MgCl2 (10-14), ligand transfer Cl* + HI → I* + HCl, which hands I to a top Mg atom (originally bonded to 5 Cl), 1.56 nm² supercell by r2SCAN+rVV10 → length of the new I-Mg bond in the product 2.76 Å